compound, case, functional, remark, result
an isolated pair of neutral O and Mg atoms, "lowest electronic state found, relative to the separate atoms", scalar-relativistic r²SCAN, not checked against measurements, potential energy of interaction with the atoms 1.3 Å apart 2.502 eV; potential energy of interaction with the atoms 1.4 Å apart -0.179 eV; potential energy of interaction with the atoms 1.5 Å apart -1.690 eV
an isolated pair of neutral H and Hf atoms, "lowest electronic state found, relative to the separate atoms", scalar-relativistic MP2, "not checked against measurements; lacks spin-orbit coupling, which matters here", potential energy of interaction with the atoms 0.45 Å apart 170.3 eV; potential energy of interaction with the atoms 0.5 Å apart 125.4 eV; potential energy of interaction with the atoms 0.6 Å apart 70.41 eV; potential energy of interaction with the atoms 0.7 Å apart 40.92 eV; potential energy of interaction with the atoms 0.8 Å apart 24.36 eV; potential energy of interaction with the atoms 0.9 Å apart 14.50 eV
isolated neutral Cr–Cr atom pair, "zero of energy at infinitely separated atoms, lowest electronic state obtained", scalar-relativistic LDA, not checked against measurements, potential energy of interaction with the atoms 1.1 Å apart 21.04 eV; potential energy of interaction with the atoms 1.2 Å apart 8.305 eV; potential energy of interaction with the atoms 1.3 Å apart 1.429 eV; potential energy of interaction with the atoms 1.4 Å apart -1.880 eV; potential energy of interaction with the atoms 1.5 Å apart -3.132 eV; potential energy of interaction with the atoms 1.6 Å apart -3.291 eV
isolated neutral Fe–W atom pair, "zero of energy at infinitely separated atoms, lowest electronic state obtained", scalar-relativistic LDA, not checked against measurements, potential energy of interaction with the atoms 0.7 Å apart 679.0 eV; potential energy of interaction with the atoms 0.8 Å apart 373.2 eV; potential energy of interaction with the atoms 0.9 Å apart 210.3 eV
isolated neutral Br–Ru atom pair, "zero of energy at infinitely separated atoms, lowest electronic state obtained", scalar-relativistic CCSD(T), not checked against measurements, potential energy of interaction with the atoms 1 Å apart 180.0 eV; potential energy of interaction with the atoms 1.1 Å apart 112.2 eV; potential energy of interaction with the atoms 1.2 Å apart 70.29 eV; potential energy of interaction with the atoms 1.3 Å apart 43.82 eV; potential energy of interaction with the atoms 1.4 Å apart 27.02 eV; potential energy of interaction with the atoms 1.5 Å apart 16.28 eV
isolated neutral He–Ne atom pair, "zero of energy at infinitely separated atoms, lowest electronic state obtained", scalar-relativistic r²SCAN, this method missed its lab check on noble gases' repulsion below 80 eV, potential energy of interaction with the atoms 0.05 Å apart 4238.1 eV; potential energy of interaction with the atoms 0.07 Å apart 2733.0 eV; potential energy of interaction with the atoms 0.1 Å apart 1661.2 eV; potential energy of interaction with the atoms 0.125 Å apart 1185.3 eV; potential energy of interaction with the atoms 0.15 Å apart 880.1 eV; potential energy of interaction with the atoms 0.2 Å apart 521.2 eV
isolated neutral Cr–Sr atom pair, "zero of energy at infinitely separated atoms, lowest electronic state obtained", scalar-relativistic LDA, not checked against measurements, potential energy of interaction with the atoms 1.2 Å apart 46.21 eV; potential energy of interaction with the atoms 1.3 Å apart 29.23 eV; potential energy of interaction with the atoms 1.4 Å apart 18.37 eV; potential energy of interaction with the atoms 1.5 Å apart 11.46 eV; potential energy of interaction with the atoms 1.6 Å apart 7.158 eV; potential energy of interaction with the atoms 1.8 Å apart 3.039 eV
an isolated pair of neutral Ru and Lu atoms, "lowest electronic state found, relative to the separate atoms", scalar-relativistic MP2, not checked against measurements, potential energy of interaction with the atoms 2 Å apart -4.653 eV
isolated neutral Mo–Au atom pair, "zero of energy at infinitely separated atoms, lowest electronic state obtained", scalar-relativistic ωB97M-V, not checked against measurements, potential energy of interaction with the atoms 2.4 Å apart -1.751 eV
isolated neutral Zn–In atom pair, "zero of energy at infinitely separated atoms, lowest electronic state obtained", scalar-relativistic ωB97M-V, not checked against measurements, potential energy of interaction with the atoms 0.7 Å apart 680.7 eV; potential energy of interaction with the atoms 0.8 Å apart 419.7 eV; potential energy of interaction with the atoms 0.9 Å apart 266.4 eV; potential energy of interaction with the atoms 1 Å apart 169.7 eV; potential energy of interaction with the atoms 1.1 Å apart 106.6 eV; potential energy of interaction with the atoms 1.2 Å apart 67.64 eV
an isolated pair of neutral P and Kr atoms, "lowest electronic state found, relative to the separate atoms", scalar-relativistic ωB97M-V, not checked against measurements, potential energy of interaction with the atoms 0.2 Å apart 10128.3 eV; potential energy of interaction with the atoms 0.25 Å apart 6253.7 eV; potential energy of interaction with the atoms 0.3 Å apart 4064.4 eV; potential energy of interaction with the atoms 0.35 Å apart 2781.9 eV; potential energy of interaction with the atoms 0.4 Å apart 1994.8 eV; potential energy of interaction with the atoms 0.45 Å apart 1480.3 eV
isolated neutral Ar–Ba atom pair, "zero of energy at infinitely separated atoms, lowest electronic state obtained", scalar-relativistic Hartree-Fock, not checked against measurements, potential energy of interaction with the atoms 0.6 Å apart 1010.7 eV; potential energy of interaction with the atoms 0.7 Å apart 618.0 eV; potential energy of interaction with the atoms 0.8 Å apart 406.5 eV; potential energy of interaction with the atoms 0.9 Å apart 279.9 eV; potential energy of interaction with the atoms 1 Å apart 197.4 eV; potential energy of interaction with the atoms 1.1 Å apart 138.8 eV
isolated neutral Ar–Pb atom pair, "zero of energy at infinitely separated atoms, lowest electronic state obtained", scalar-relativistic Hartree-Fock, "not checked against measurements; lacks spin-orbit coupling, which matters here", potential energy of interaction with the atoms 2.8 Å apart 0.368 eV; potential energy of interaction with the atoms 3 Å apart 0.185 eV
an isolated pair of neutral In and I atoms, "lowest electronic state found, relative to the separate atoms", scalar-relativistic PBE0, not checked against measurements, potential energy of interaction with the atoms 0.8 Å apart 741.3 eV; potential energy of interaction with the atoms 0.9 Å apart 473.3 eV; potential energy of interaction with the atoms 1 Å apart 300.0 eV; potential energy of interaction with the atoms 1.1 Å apart 191.6 eV; potential energy of interaction with the atoms 1.2 Å apart 124.2 eV; potential energy of interaction with the atoms 1.3 Å apart 81.72 eV
isolated neutral F–Tc atom pair, "zero of energy at infinitely separated atoms, lowest electronic state obtained", scalar-relativistic Hartree-Fock, not checked against measurements, potential energy of interaction with the atoms 1.1 Å apart 30.18 eV; potential energy of interaction with the atoms 1.2 Å apart 18.87 eV; potential energy of interaction with the atoms 1.3 Å apart 10.56 eV; potential energy of interaction with the atoms 1.4 Å apart 5.125 eV; potential energy of interaction with the atoms 1.5 Å apart 1.804 eV; potential energy of interaction with the atoms 1.6 Å apart -0.623 eV
isolated neutral Be–C atom pair, "zero of energy at infinitely separated atoms, lowest electronic state obtained", scalar-relativistic MP2, not checked against measurements, potential energy of interaction with the atoms 1.2 Å apart 1.280 eV; potential energy of interaction with the atoms 1.3 Å apart -0.567 eV; potential energy of interaction with the atoms 1.4 Å apart -1.611 eV